DFT results

a-InGaZnO<sub>4</sub>, Ga atom (bonded to 4 O; 3.11 Å from the defect) at an O vacancy (charge +2; the missing O was bonded to 2 Ga and 1 Zn; nearest metals Ga at 2.3 Å, Zn at 2.4 Å, Ga at 2.4 Å, Ga at 3.1 Å and In at 3.5 Å) by DFT (r2SCAN) (remark: such values missed their lab check; a learned potential made the glass; the sign means little, as η is near 1) => ⁷¹Ga quadrupolar coupling constant C_Q -15.2 MHz, η (EFG) 0.95
amorphous indium gallium zinc oxide with an atomic ratio of In:Ga:Zn = 1:2:1, Ga atom (bonded to 4 O; 3.42 Å from the defect) at interstitial H (charge -1; as a hydroxyl; nearest metals Zn at 2.4 Å, Ga at 2.5 Å, Zn at 2.6 Å, Ga at 2.7 Å and Zn at 2.7 Å) by LAK on r2SCAN geometries (remark: such values missed their lab check; a learned potential made the glass; it may ionize in a larger cell; metals trap two of the electrons, and in HSE06 such forms are almost never as stable as charge +1) => ⁷¹Ga quadrupolar coupling constant C_Q 8.1 MHz
amorphous indium gallium zinc oxide with an atomic ratio of In:Ga:Zn = 1:3:2, Ga atom (neighbours O at 1.85, 1.89, 1.97 and 2.20 Å; H at 1.71 Å; nearest metal Ga at 2.82 Å; 1.71 Å from the defect) at an O vacancy holding one H (charge +1; as H on metal; the missing O was bonded to 1 In, 1 Ga and 1 Zn; nearest metals Zn at 1.7 Å, Ga at 2.0 Å, In at 2.6 Å, Ga at 3.1 Å and Ga at 3.2 Å) by LAK on r2SCAN geometries (remark: such values missed their lab check; a learned potential made the glass) => ⁷¹Ga quadrupolar coupling constant C_Q 19.4 MHz, η (EFG) 0.48
a-Ga<sub>2</sub>O<sub>3</sub>, Ga atom (bonded to 4 O; to 5 O without the defect; 3.86 Å from the defect) at an O vacancy (charge 0; the missing O was bonded to 3 Ga; nearest metals Ga at 1.2 Å, Ga at 1.9 Å, Ga at 2.5 Å, Ga at 3.3 Å and Ga at 3.4 Å) by HSE06 on r2SCAN geometries (remark: such values missed their lab check; a learned potential made the glass; includes a lasting rearrangement of the glass) => ⁷¹Ga quadrupolar coupling constant C_Q -27.7 MHz
amorphous In-Ga-Zn oxide (In:Ga:Zn = 1:4:1), Ga atom (bonded to 4 O at 1.81 to 1.86 Å), defect-free, quenched sample 2 by LAK on r2SCAN geometries (remark: such values missed their lab check; a learned potential made the glass) => ⁷¹Ga quadrupolar coupling constant C_Q -10.2 MHz
amorphous indium gallium zinc oxide with an atomic ratio of In:Ga:Zn = 2:2:1, Ga atom (bonded to 4 O at 1.82 to 1.91 Å), pristine, quenched model 8 by HSE06 on r2SCAN geometries (remark: such values missed their lab check; a learned potential made the glass) => ⁷¹Ga quadrupolar coupling constant C_Q -19.5 MHz
amorphous indium gallium zinc oxide with an atomic ratio of In:Ga:Zn = 1:1:4, Ga atom (neighbours O at 1.85, 1.86 and 1.88 Å; H at 1.60 Å; nearest metal In at 2.97 Å; 1.6 Å from the defect) at an O vacancy holding one H (charge -1; as H on metal; the missing O was bonded to 1 In, 1 Ga and 1 Zn; nearest metals Ga at 2.0 Å, In at 2.1 Å, Zn at 2.4 Å, In at 3.2 Å and Zn at 3.5 Å) by HSE06 on r2SCAN geometries (remark: such values missed their lab check; a learned potential made the glass; it may ionize in a larger cell; metals trap two of the electrons, and in HSE06 such forms are almost never as stable as charge +1) => ⁷¹Ga quadrupolar coupling constant C_Q 13.4 MHz, η (EFG) 0.42
amorphous In-Ga-Zn oxide (In:Ga:Zn = 3:1:2), Ga atom (bonded to 4 O; 3.91 Å from the defect) at an O vacancy holding one H (charge +1; as H on metal; the missing O was bonded to 3 In; nearest metals In at 2.0 Å, In at 2.0 Å, In at 2.2 Å, Ga at 3.5 Å and Zn at 3.7 Å) by DFT (r2SCAN) (remark: such values missed their lab check; a learned potential made the glass) => ⁷¹Ga quadrupolar coupling constant C_Q -16.8 MHz, η (EFG) 0.09
amorphous Ga-Zn oxide (Ga:Zn = 1:1), Ga atom (with a share of the trapped electrons; neighbours O at 1.83, 1.90 and 1.95 Å; nearest metal Ga at 2.38 Å; 2.29 Å from the defect) at an O vacancy holding one H (charge -1; as H on metal; the missing O was bonded to 3 Ga; nearest metals Ga at 1.8 Å, Ga at 1.9 Å, Ga at 2.3 Å, Zn at 3.1 Å and Zn at 3.2 Å) by LAK on r2SCAN geometries (remark: such values missed their lab check; a learned potential made the glass; metals trap two of the electrons, and in HSE06 such forms are almost never as stable as charge +1) => ⁷¹Ga quadrupolar coupling constant C_Q 29.9 MHz, η (EFG) 0.45
amorphous indium gallium zinc oxide with an atomic ratio of In:Ga:Zn = 2:1:2, Ga atom (bonded to 4 O at 1.83 to 1.88 Å), pristine, quenched model 2 by HSE06 on r2SCAN geometries (remark: such values missed their lab check; a learned potential made the glass) => ⁷¹Ga quadrupolar coupling constant C_Q 22.7 MHz
amorphous indium gallium zinc oxide with an atomic ratio of In:Ga:Zn = 5:1:3, Ga atom (bonded to 5 O; 4.00 Å from the defect) at interstitial H (charge -1; as H on metal; nearest metals In at 1.8 Å, Zn at 1.9 Å, In at 2.7 Å, Zn at 2.8 Å and Zn at 3.6 Å) by DFT (r2SCAN) (remark: such values missed their lab check; a learned potential made the glass; usually not the lowest form at this charge) => ⁷¹Ga quadrupolar coupling constant C_Q -25.5 MHz, η (EFG) 0.28
amorphous indium gallium zinc oxide with an atomic ratio of In:Ga:Zn = 1:1:2, Ga atom (bonded to 4 O; to 5 O without the defect; 3.62 Å from the defect) at interstitial H (charge +1; as a hydroxyl; nearest metals Ga at 2.3 Å, Zn at 2.4 Å, Ga at 2.7 Å, Zn at 2.9 Å and Ga at 3.6 Å) by DFT (r2SCAN) (remark: such values missed their lab check; a learned potential made the glass) => ⁷¹Ga quadrupolar coupling constant C_Q -13.3 MHz, η (EFG) 0.61
amorphous In-Ga-Zn oxide (In:Ga:Zn = 2:1:1), Ga atom (bonded to 4 O at 1.80 to 1.89 Å), defect-free, quenched sample 3 by HSE06 on r2SCAN geometries (remark: such values missed their lab check; a learned potential made the glass) => ⁷¹Ga quadrupolar coupling constant C_Q 19.2 MHz
amorphous In-Ga oxide (In:Ga = 1:1), Ga atom (bonded to 4 O at 1.81 to 1.88 Å), defect-free, quenched sample 1 by r2SCAN with semicore states (remark: such values missed their lab check; a learned potential made the glass) => ⁷¹Ga quadrupolar coupling constant C_Q 16.2 MHz
amorphous Ga-Zn oxide (Ga:Zn = 2:1), Ga atom (bonded to 4 O; 3.02 Å from the defect) at an O vacancy (charge 0; the missing O was bonded to 1 Ga and 2 Zn; nearest metals Zn at 1.3 Å, Ga at 1.8 Å, Zn at 2.8 Å, Ga at 3.0 Å and Zn at 3.1 Å) by DFT (r2SCAN) (remark: such values missed their lab check; a learned potential made the glass; includes a lasting rearrangement of the glass) => ⁷¹Ga quadrupolar coupling constant C_Q 20.0 MHz, η (EFG) 0.77
amorphous indium gallium zinc oxide with an atomic ratio of In:Ga:Zn = 4:1:1, Ga atom (bonded to 5 O; 3.86 Å from the defect) at interstitial H (charge +1; as a hydroxyl; nearest metals Zn at 2.5 Å, In at 2.6 Å, Ga at 2.6 Å, In at 2.7 Å and In at 3.0 Å) by LAK on r2SCAN geometries (remark: such values missed their lab check; a learned potential made the glass) => ⁷¹Ga quadrupolar coupling constant C_Q 15.1 MHz
amorphous indium gallium zinc oxide with an atomic ratio of In:Ga:Zn = 1:3:6, Ga atom (with a share of the trapped electrons; neighbours O at 1.83, 1.86 and 2.04 Å; nearest metal Ga at 2.41 Å; 1.7 Å from the defect) at an O vacancy holding one H (charge -1; as H on metal; the missing O was bonded to 1 In, 2 Ga and 1 Zn; nearest metals Ga at 1.7 Å, Ga at 1.7 Å, Zn at 1.9 Å, In at 2.6 Å and Ga at 3.2 Å) by HSE06 on r2SCAN geometries (remark: such values missed their lab check; a learned potential made the glass; metals trap two of the electrons, and in HSE06 such forms are almost never as stable as charge +1) => ⁷¹Ga quadrupolar coupling constant C_Q 31.2 MHz, η (EFG) 0.55
amorphous ternary oxide containing indium and gallium in a mole ratio of 2 to 1, Ga atom (bonded to 5 O; 3.89 Å from the defect) at an O vacancy holding one H (charge +1; as H on metal; the missing O was bonded to 2 In and 1 Ga; nearest metals In at 2.0 Å, In at 2.1 Å, Ga at 2.8 Å, In at 3.1 Å and Ga at 3.2 Å) by DFT (r2SCAN) (remark: such values missed their lab check; a learned potential made the glass; includes a lasting rearrangement of the glass) => ⁷¹Ga quadrupolar coupling constant C_Q 12.4 MHz, η (EFG) 0.59
amorphous indium gallium zinc oxide with an atomic ratio of In:Ga:Zn = 3:2:1, Ga atom (bonded to 5 O at 1.87 to 2.08 Å), pristine, quenched model 1 by LAK on r2SCAN geometries (remark: such values missed their lab check; a learned potential made the glass; the sign means little, as η is near 1) => ⁷¹Ga quadrupolar coupling constant C_Q 3.2 MHz